Simulation summary

formula	case	functional	remark	result
gas-phase reaction TiCpCl3 → TiCpCl2 + Cl	-	a collision-limit estimate on CCSD(T)//PBE0-D3(BJ)	not checked against measurements	common logarithm of an upper bound on the high-pressure-limit rate constant in s⁻¹ at 200 °C -20.8; common logarithm of an upper bound on the high-pressure-limit rate constant in s⁻¹ at 300 °C -14.0; common logarithm of an upper bound on the high-pressure-limit rate constant in s⁻¹ at 400 °C -9.2
gas-phase reaction Se(NEt2)2 → Se(NEt2) + NEt2	-	a collision-limit estimate on r²SCAN-D4//PBE0-D3(BJ)	not checked against measurements	common logarithm of an upper bound on the high-pressure-limit rate constant in s⁻¹ at 200 °C 4.6; common logarithm of an upper bound on the high-pressure-limit rate constant in s⁻¹ at 300 °C 7.3; common logarithm of an upper bound on the high-pressure-limit rate constant in s⁻¹ at 400 °C 9.2
gas-phase reaction SiMe(NH2)3 → Si(NH2)3 + Me	-	a collision-limit estimate on CCSD(T)//PBE0-D3(BJ)	not checked against measurements	common logarithm of an upper bound on the high-pressure-limit rate constant in s⁻¹ at 200 °C -24.7; common logarithm of an upper bound on the high-pressure-limit rate constant in s⁻¹ at 300 °C -17.1; common logarithm of an upper bound on the high-pressure-limit rate constant in s⁻¹ at 400 °C -11.8
the gas-phase reaction Mg(guan)2 → Mg(guan) + guan	guan: N,N'-diisopropyl-2-dimethylamidoguanidinato	a collision-limit estimate on PBE0-D3(BJ)	not checked against measurements	common logarithm of an upper bound on the high-pressure-limit rate constant in s⁻¹ at 200 °C -25.3; common logarithm of an upper bound on the high-pressure-limit rate constant in s⁻¹ at 300 °C -17.1; common logarithm of an upper bound on the high-pressure-limit rate constant in s⁻¹ at 400 °C -11.3
gas-phase reaction Pb(NMe2)4 → Pb(NMe2)3 + NMe2	-	a collision-limit estimate on ωB97M(2)//PBE0-D3(BJ)	not checked against measurements	common logarithm of an upper bound on the high-pressure-limit rate constant in s⁻¹ at 200 °C 8.5; common logarithm of an upper bound on the high-pressure-limit rate constant in s⁻¹ at 300 °C 10.7; common logarithm of an upper bound on the high-pressure-limit rate constant in s⁻¹ at 400 °C 12.3
gas-phase reaction IrCl3 → IrCl2 + Cl	-	a collision-limit estimate on r²SCAN-D4//PBE0-D3(BJ)	not checked against measurements; spin-orbit coupling is treated only roughly	common logarithm of an upper bound on the high-pressure-limit rate constant in s⁻¹ at 200 °C -14.0; common logarithm of an upper bound on the high-pressure-limit rate constant in s⁻¹ at 300 °C -8.9; common logarithm of an upper bound on the high-pressure-limit rate constant in s⁻¹ at 400 °C -5.4
gas-phase reaction Hf(NMe2)3(NEt2) → Hf(NMe2)2(NEt2) + NMe2	-	a collision-limit estimate on PBE0-D3(BJ)	not checked against measurements	common logarithm of an upper bound on the high-pressure-limit rate constant in s⁻¹ at 200 °C -21.5; common logarithm of an upper bound on the high-pressure-limit rate constant in s⁻¹ at 300 °C -14.3; common logarithm of an upper bound on the high-pressure-limit rate constant in s⁻¹ at 400 °C -9.2
gas-phase reaction WO2Br2 → WO2Br + Br	-	a collision-limit estimate on ωB97M(2)//PBE0-D3(BJ)	not checked against measurements	common logarithm of an upper bound on the high-pressure-limit rate constant in s⁻¹ at 200 °C -25.3; common logarithm of an upper bound on the high-pressure-limit rate constant in s⁻¹ at 300 °C -17.9; common logarithm of an upper bound on the high-pressure-limit rate constant in s⁻¹ at 400 °C -12.7
the gas-phase reaction Ge(NMe2)3(OiPr) → Ge(NMe2)3 + OiPr	-	a collision-limit estimate on ωB97M(2)//PBE0-D3(BJ)	not checked against measurements	common logarithm of an upper bound on the high-pressure-limit rate constant in s⁻¹ at 200 °C -23.2; common logarithm of an upper bound on the high-pressure-limit rate constant in s⁻¹ at 300 °C -15.6; common logarithm of an upper bound on the high-pressure-limit rate constant in s⁻¹ at 400 °C -10.3
gas-phase reaction ZrCpBr3 → ZrCpBr2 + Br	-	a collision-limit estimate on ωB97M(2)//PBE0-D3(BJ)	not checked against measurements	common logarithm of an upper bound on the high-pressure-limit rate constant in s⁻¹ at 200 °C -25.3; common logarithm of an upper bound on the high-pressure-limit rate constant in s⁻¹ at 300 °C -17.7; common logarithm of an upper bound on the high-pressure-limit rate constant in s⁻¹ at 400 °C -12.4
the gas-phase reaction Ti(NMe2)3(acac) → Ti(NMe2)3 + acac	acac: acetylacetonato	a collision-limit estimate on PBE0-D3(BJ)	not checked against measurements	common logarithm of an upper bound on the high-pressure-limit rate constant in s⁻¹ at 200 °C -24.9; common logarithm of an upper bound on the high-pressure-limit rate constant in s⁻¹ at 300 °C -16.9; common logarithm of an upper bound on the high-pressure-limit rate constant in s⁻¹ at 400 °C -11.3
gas-phase reaction Si(nPr)4 → Si(nPr)3 + nPr	-	a collision-limit estimate on ωB97M-V//PBE0-D3(BJ)	not checked against measurements	common logarithm of an upper bound on the high-pressure-limit rate constant in s⁻¹ at 200 °C -20.7; common logarithm of an upper bound on the high-pressure-limit rate constant in s⁻¹ at 300 °C -13.4; common logarithm of an upper bound on the high-pressure-limit rate constant in s⁻¹ at 400 °C -8.2
gas-phase reaction BCl3(SMe2) → BCl3 + Me2S	-	a collision-limit estimate on ωB97M-V//PBE0-D3(BJ)	not checked against measurements	common logarithm of an upper bound on the high-pressure-limit rate constant in s⁻¹ at 200 °C 11.2; common logarithm of an upper bound on the high-pressure-limit rate constant in s⁻¹ at 300 °C 12.4
gas-phase reaction Pt(CO)3(PEt3) → Pt(CO)3 + PEt3	-	a collision-limit estimate on ωB97M-V//PBE0-D3(BJ)	not checked against measurements	common logarithm of an upper bound on the high-pressure-limit rate constant in s⁻¹ at 200 °C 6.1; common logarithm of an upper bound on the high-pressure-limit rate constant in s⁻¹ at 300 °C 8.4; common logarithm of an upper bound on the high-pressure-limit rate constant in s⁻¹ at 400 °C 10.0
the gas-phase reaction GeMe → Ge + Me	-	a collision-limit estimate on CCSD(T)//PBE0-D3(BJ)	not checked against measurements	common logarithm of an upper bound on the high-pressure-limit rate constant in s⁻¹ at 200 °C -11.4; common logarithm of an upper bound on the high-pressure-limit rate constant in s⁻¹ at 300 °C -6.7; common logarithm of an upper bound on the high-pressure-limit rate constant in s⁻¹ at 400 °C -3.3
gas-phase reaction Hf(OMe)3(OiPr) → Hf(OMe)2(OiPr) + OMe	-	a collision-limit estimate on r²SCAN-D4//PBE0-D3(BJ)	not checked against measurements	common logarithm of an upper bound on the high-pressure-limit rate constant in s⁻¹ at 200 °C -30.7; common logarithm of an upper bound on the high-pressure-limit rate constant in s⁻¹ at 300 °C -21.8; common logarithm of an upper bound on the high-pressure-limit rate constant in s⁻¹ at 400 °C -15.5
gas-phase reaction Ir(thd)(chd) → Ir(chd) + thd	chd: 1,3-cyclohexadiene, thd: 2,2,6,6-tetramethyl-3,5-heptanedionato	a collision-limit estimate on r²SCAN-D4//PBE0-D3(BJ)	not checked against measurements	common logarithm of an upper bound on the high-pressure-limit rate constant in s⁻¹ at 200 °C -33.2; common logarithm of an upper bound on the high-pressure-limit rate constant in s⁻¹ at 300 °C -23.4; common logarithm of an upper bound on the high-pressure-limit rate constant in s⁻¹ at 400 °C -16.6
the gas-phase reaction RhCp(CO)(CNMe) → RhCp(CNMe) + CO	CNMe: methyl isocyanide	a collision-limit estimate on PBE0-D3(BJ)	not checked against measurements; a ground state's spin is unsure	common logarithm of an upper bound on the high-pressure-limit rate constant in s⁻¹ at 200 °C -8.7; common logarithm of an upper bound on the high-pressure-limit rate constant in s⁻¹ at 300 °C -4.0; common logarithm of an upper bound on the high-pressure-limit rate constant in s⁻¹ at 400 °C -0.7
gas-phase reaction GeMe3(SiH3) → GeMe2(SiH3) + Me	-	a collision-limit estimate on ωB97M(2)//PBE0-D3(BJ)	not checked against measurements	common logarithm of an upper bound on the high-pressure-limit rate constant in s⁻¹ at 200 °C -17.4; common logarithm of an upper bound on the high-pressure-limit rate constant in s⁻¹ at 300 °C -11.1; common logarithm of an upper bound on the high-pressure-limit rate constant in s⁻¹ at 400 °C -6.7
gas-phase reaction [Y(NEt2)3]2 → 2 Y(NEt2)3	-	a collision-limit estimate on PBE0-D3(BJ)	not checked against measurements	common logarithm of an upper bound on the high-pressure-limit rate constant in s⁻¹ at 200 °C -3.4; common logarithm of an upper bound on the high-pressure-limit rate constant in s⁻¹ at 300 °C 0.8; common logarithm of an upper bound on the high-pressure-limit rate constant in s⁻¹ at 400 °C 3.6
the gas-phase reaction GaMe3(OH2) → GaMe3 + H2O	-	a collision-limit estimate on ωB97M-V//PBE0-D3(BJ)	not checked against measurements	common logarithm of an upper bound on the high-pressure-limit rate constant in s⁻¹ at 200 °C 12.2; common logarithm of an upper bound on the high-pressure-limit rate constant in s⁻¹ at 300 °C 12.9
gas-phase reaction Bi(NMe2)2 → Bi(NMe2) + NMe2	-	a collision-limit estimate on r²SCAN-D4//PBE0-D3(BJ)	not checked against measurements; a ground state's spin is unsure	common logarithm of an upper bound on the high-pressure-limit rate constant in s⁻¹ at 200 °C 6.5; common logarithm of an upper bound on the high-pressure-limit rate constant in s⁻¹ at 300 °C 8.8; common logarithm of an upper bound on the high-pressure-limit rate constant in s⁻¹ at 400 °C 10.4
gas-phase reaction ZrCl3(OMe) → ZrCl2(OMe) + Cl	-	a collision-limit estimate on CCSD(T)//PBE0-D3(BJ)	not checked against measurements	common logarithm of an upper bound on the high-pressure-limit rate constant in s⁻¹ at 200 °C -35.0; common logarithm of an upper bound on the high-pressure-limit rate constant in s⁻¹ at 300 °C -25.7; common logarithm of an upper bound on the high-pressure-limit rate constant in s⁻¹ at 400 °C -19.3
gas-phase reaction Zr(MeCp)(OEt)3 → Zr(MeCp)(OEt)2 + OEt	-	a collision-limit estimate on ωB97M(2)//PBE0-D3(BJ)	not checked against measurements	common logarithm of an upper bound on the high-pressure-limit rate constant in s⁻¹ at 200 °C -29.1; common logarithm of an upper bound on the high-pressure-limit rate constant in s⁻¹ at 300 °C -20.4; common logarithm of an upper bound on the high-pressure-limit rate constant in s⁻¹ at 400 °C -14.3